At the DFT-PBEsol level, the Mn-Co-Pt compound Mn3Co3Pt2 in P4mm, #99 (-1% biaxial strain in the (001) plane) (remark: not the ground state) shows a N(E) within ~0.2 eV of E_F of 1.017 states/eV per atom, a spin polarization near the Fermi level of -26.54 % and a maximum local spin moment of 3.381 Bohr magnetons.
According to DFT-PBEsol, Pb3Hg2Te5 in C2/m (+2.4% biaxial strain in the (100) plane, other dimensions held) has a N(E) within ~0.2 eV of E_F of 0.308 states/eV per atom, a total energy per atom referenced to zero strain of 10.76 meV/atom and an avg. in-plane stress (+ = tension) of 2.227 GPa.
At the rev-vdW-DF2 level, TiReS4 (titanium rhenium sulfide) in P-6m2, #187 (at 6 GPa) shows a N(E) within ~0.2 eV of E_F of 0.762 states/eV per atom.
According to DFT-PBE, Ni2WSb (nickel tungsten antimonide) in Fm-3m, #225 has a N(E) within ~0.2 eV of E_F of 1.038 states/eV per atom, an average v_F of 2.744 10⁵ m/s, a spin polarization near the Fermi level of 14.95 % and a maximum local spin moment of 0.589 Bohr magnetons.
At the revPBE level, LaMn2Ag3 in P6/mmm shows a N(E) within ~0.2 eV of E_F of 0.794 states/eV per atom, a spin polarization near the Fermi level of -41.47 % and a maximum local spin moment of 3.628 Bohr magnetons.
According to PW91, the Ti-V-Zn compound TiVZn6 in P4/mmm, #123 has a N(E) within ~0.2 eV of E_F of 0.678 states/eV per atom.
According to r²SCAN+D3(BJ), GaB3N2P2 in Cm has a N(E) within ~0.2 eV of E_F of 0.142 states/eV per atom.
According to DFT-r2SCAN, yttrium nickel borocarbide in I4/mmm, #139 (-1% uniaxial strain along [001]) has a N(E) within ~0.2 eV of E_F of 0.445 states/eV per atom.